Computed values

Formula & Symmetry & System & Theory & Remark & Result \\
\hline
NbIr$_2$Rh & P4/mmm & tantalum replacing niobium, 12.5% Ta & DFT (LDA) & - & DOS within ~0.4 eV of E$_F$ 0.488 states/eV per atom \\
TiHf$_6$Zr$_2$ & Amm2 & - & AM05 & - & DOS within ~0.4 eV of E$_F$ 0.988 states/eV per atom; TiZr$_8$–TiHf$_8$ mixing energy (P6/mmm endmembers as reference) -11.09 meV per atom \\
Co4Se5S3 & R3 & - & SCAN & - & DOS within ~0.4 eV of E$_F$ 0.752 states/eV per atom \\
Ca$_2$Ru$_2$O$_7$ & Imma & neutral ruthenium vacancy defect (site 1 of 2), 44-atom cell & N12 & - & DOS within ~0.4 eV of E$_F$ 0.602 states/eV per atom; spin polarization ratio near the Fermi energy 12.75 %; total spin moment m$_s$ of the cell 6.456 μ_B; maximum atom-resolved spin moment 1.457 μ_B \\
ScNiAl & P31m & neutral nickel vacancy defect (6-fold site), 27-atom cell & MVS & - & DOS within ~0.4 eV of E$_F$ 0.597 states/eV per atom \\
MoAl$_5$ & P6$_3$22 & - & DFT-PBEsol & - & DOS within ~0.4 eV of E$_F$ 0.203 states/eV per atom \\
Rh3InPbS2 & R-3m & neutral Pb vacancy, 28-atom cell & DFT (r2SCAN) & - & DOS within ~0.4 eV of E$_F$ 0.437 states/eV per atom \\
Fe5Al8 & I-43m & Hg substituting for Al (11-fold site), 1 in 16 & hybrid DFT (HSE06) & - & DOS within ~0.4 eV of E$_F$ 0.276 states/eV per atom; spin polarization ratio near the Fermi energy -4.48 %; total spin moment m$_s$ of the cell 23.77 μ_B; maximum atom-resolved spin moment 3.029 μ_B \\
Ti$_5$As$_3$ & P6$_3$/mcm & neutral titanium vacancy defect (5-fold site), 32-atom cell & DFT (r2SCAN) & - & DOS within ~0.4 eV of E$_F$ 0.742 states/eV per atom \\
Sr$_5$As$_3$ & P6$_3$/mcm & silicon replacing arsenic, 1 in 12 & r²SCAN+D3(BJ)-ATM & - & DOS within ~0.4 eV of E$_F$ 0.242 states/eV per atom \\
PtCu & Pm-3m & - & N12 & doubtful: the average over energy may be far from the value at the Fermi level itself, and can even change the other way & DOS within ~0.4 eV of E$_F$ 1.164 states/eV per atom \\
Zr$_5$P$_2$S$_4$ & R-3m & neutral sulfur vacancy defect (6-fold site), 33-atom cell & rVV10 & - & DOS within ~0.4 eV of E$_F$ 0.485 states/eV per atom \\
ε-titanium(II) oxide & - & lanthanum replacing titanium (6-fold site), 1 in 18 & DFT (r2SCAN) & - & DOS within ~0.4 eV of E$_F$ 0.148 states/eV per atom \\
Mg$_2$AuZn$_3$ & Fmmm & neutral magnesium vacancy defect (next to 4 Au, 2 Mg and 8 Zn), 36-atom cell & hybrid DFT (HSE06) & - & DOS within ~0.4 eV of E$_F$ 0.259 states/eV per atom \\
α-Ti$_3$C$_2$Si & - & lead replacing silicon, 1 in 8 & DFT-PBEsol & - & DOS within ~0.4 eV of E$_F$ 0.303 states/eV per atom \\
Sn$_2$GeSi & P-3m1 & - & DFT (LDA) & - & DOS within ~0.4 eV of E$_F$ 0.255 states/eV per atom \\